First-principles data

Crystal, Symmetry, Case, Functional, Remark, Result, measured
WN, P63mc, -, PW91, -, DOS near EF (about ±0.4 eV) 0.654 states/eV per atom, -
B2NAs, C2/m, -, GFN1-xTB (tight binding), -, DOS near EF (about ±0.4 eV) 0.129 states/eV per atom, -
Sn2Cu3Ag3, No. 6, "substitutional Ni impurity at the Ag site (site 2 of 3), 16.7% Ni", PBE+rVV10L, -, DOS near EF (about ±0.4 eV) 0.286 states/eV per atom, -
TaSiC2, No. 186, -, DFT (PBEsol), -, DOS near EF (about ±0.4 eV) 0.342 states/eV per atom, -
Ni2PtRuSi4, No. 6, -, DFT (PBEsol), -, DOS near EF (about ±0.4 eV) 0.311 states/eV per atom, -
ScLu3S4, No. 221, -, r2SCAN+SOC, -, DOS near EF (about ±0.4 eV) 0.467 states/eV per atom, -
CaF2-type cobalt disilicide, -, -, RPBE, -, DOS near EF (about ±0.4 eV) 0.364 states/eV per atom, -
honeycomb sodium iridate, -, -, DFT (r2SCAN), -, DOS near EF (about ±0.4 eV) 0.354 states/eV per atom; spin polarization ratio near the Fermi energy -67.45 %; maximum site-projected spin moment 0.613 μB, "ordered moment = 0.22 μB (for Ir, zigzag order, neutron diffraction)"
MoTaS2Se2, No. 156, "substitutional As impurity at the S site (next to 3 Ta), 1 in 8", optB88-vdW, -, DOS near EF (about ±0.4 eV) 0.383 states/eV per atom, -
WTaS2Se2, No. 187, "neutral antisite S on the Se sublattice, 24-atom cell", DFT (PBEsol), -, DOS near EF (about ±0.4 eV) 0.354 states/eV per atom, -
SnSiGe2, No. 156, "neutral Sn vacancy, 36-atom cell", DFT (LDA), -, DOS near EF (about ±0.4 eV) 0.206 states/eV per atom, -
Ga3AlAs2Bi2, Pm, "Si substituting for Ga (site 3 of 3), 16.7% Si", PBE+D3(BJ), -, DOS near EF (about ±0.4 eV) 0.180 states/eV per atom, -
TiTaNbC3, P3m1, "neutral N interstitial, 24-atom cell", DFT (PBEsol), -, DOS near EF (about ±0.4 eV) 0.302 states/eV per atom, -
Ta2W2Se5Te3, P3m1, "neutral Te-on-W antisite (next to 6 Se), 36-atom cell", PBE+D3(BJ), -, DOS near EF (about ±0.4 eV) 0.429 states/eV per atom, -
VNb2N3, No. 187, -, vdW-DF-C09, -, DOS near EF (about ±0.4 eV) 0.173 states/eV per atom, -
Sn3CuAu2, No. 162, "substitutional Ga impurity at the Au site (site 1 of 3), 25% Ga", WC, -, DOS near EF (about ±0.4 eV) 0.393 states/eV per atom, -
A15 trichromium silicide, -, -, DFT (PBE), -, DOS near EF (about ±0.4 eV) 0.690 states/eV per atom, -
InAl, No. 166, "substitutional Zn impurity at the In site, 1 in 16", PW91, "doubtful: the k-mesh, or the interpolation on it, may be too coarse", DOS near EF (about ±0.4 eV) 0.349 states/eV per atom, -
TaBaO3, No. 221, -, PBEsol+SOC, -, DOS near EF (about ±0.4 eV) 0.231 states/eV per atom, -
GeSi9C2, No. 6, "neutral antisite Si on the C sublattice (site 1 of 2), 24-atom cell", DFT (PBE), -, DOS near EF (about ±0.4 eV) 0.092 states/eV per atom, -
Pt4GeSi, C2/m, -, SCAN, -, DOS near EF (about ±0.4 eV) 0.259 states/eV per atom, -
TaMoS4, P-6m2, -, DFT (r2SCAN), -, DOS near EF (about ±0.4 eV) 0.321 states/eV per atom, -
Al2Ta3Zr3C4, No. 164, -, DFT (PBE), -, DOS near EF (about ±0.4 eV) 0.312 states/eV per atom, -
CrNbN, No. 129, under -1.2% of biaxial strain in the (001) plane, LAK, -, DOS near EF (about ±0.4 eV) 0.347 states/eV per atom, -
MoNbSSe3, No. 156, "neutral antisite Mo on the Se sublattice (site 3 of 3), 24-atom cell", DFT (PBEsol), -, DOS near EF (about ±0.4 eV) 0.290 states/eV per atom, -
GeSiCSn, No. 160, "substitutional Bi impurity at the Sn site, 1 in 7", DFT (PBEsol), doubtful, DOS near EF (about ±0.4 eV) 0.140 states/eV per atom, -
Co4MoNb, No. 216, "substitutional Ta impurity at the Nb site, 1 in 4", vdW-DF-cx, -, DOS near EF (about ±0.4 eV) 1.645 states/eV per atom, -
SnZnTi4N2, No. 187, "neutral native Ti interstitial, 32-atom cell", rev-vdW-DF2, -, DOS near EF (about ±0.4 eV) 0.587 states/eV per atom, -
HfNbCN, P3m1, "W substituting for Nb, 25% W", DFT (r2SCAN), doubtful, DOS near EF (about ±0.4 eV) 0.257 states/eV per atom, -
PtNiSi, No. 189, -, AM05, doubtful: it relaxed to a cell whose proportions differ from the given one's by over 8%, DOS near EF (about ±0.4 eV) 0.356 states/eV per atom; mixing energy relative to Pt2Si and Ni2Si in the P-62m structure 60.34 meV per atom, -
WNbSe4, No. 187, "substitutional Sb impurity at the W site, 1 in 4", r2SCAN+rVV10, "doubtful: the cells may differ in a second way, such as a distortion that only some of them made, so their differences needn't come from the stated change", DOS near EF (about ±0.4 eV) 0.465 states/eV per atom, -
Al10MoW, No. 149, "substitutional Pb impurity at the Al site (site 1 of 5), 10% Pb", PW91, -, DOS near EF (about ±0.4 eV) 0.267 states/eV per atom, -